{"compound": "Al9 Ta1 Ti2(100) surface", "space_group": "No. 12", "system": "20.5 Å film", "method": "r²SCAN+SOC", "DOS near EF (about ±0.2 eV) [states/eV per atom]": 0.435}
{"compound": "As1 Pd2", "space_group": "No. 9", "system": "neutral Pd-on-As antisite (PdAs) (8-fold site), 36-atom cell", "method": "SOGGA", "DOS near EF (about ±0.4 eV) [states/eV per atom]": 0.481}
{"compound": "Ag1 Pd2 Zn6", "space_group": "No. 189", "method": "r2SCAN", "enthalpy of formation [eV per atom]": -0.23}
{"compound": "Mo2 Te8 V1 W1", "space_group": "No. 156", "system": "neutral vacancy on the Mo sublattice (v_{Mo}) (site 1 of 2), 36-atom cell", "method": "rVV10", "largest single-site spin moment (m_max) [μ_B]": 1.028}